compound  symmetry  system  functional  result
tetragonal perovskite BaTiO₃  -  sheared by +5.4% between the [100] and [001] axes  SevenNet-0 (machine-learned potential)  E_strained − E_unstrained 8.310 meV atom⁻¹; shear stress 4.098 GPa
Fe₄Si₃Ge₃  C222  under uniaxial strain of +0.75% in the [001] direction  PBEsol  E_strained − E_unstrained 0.495 meV atom⁻¹; uniaxial tensile stress (negative in compression) 1.769 GPa
Ni₂Cu₃  Immm  +1% (100) biaxial strain  MEAM (force field)  E_strained − E_unstrained 2.064 meV atom⁻¹; ⟨σ_∥⟩ (tension positive) 2.858 GPa
Ba₂Bi₂O₅  P2₁/c  under uniaxial strain of +1.5% in the [010] direction  SevenNet-0+D3(BJ) (machine-learned potential)  E_strained − E_unstrained 0.819 meV atom⁻¹; uniaxial tensile stress (negative in compression) 0.948 GPa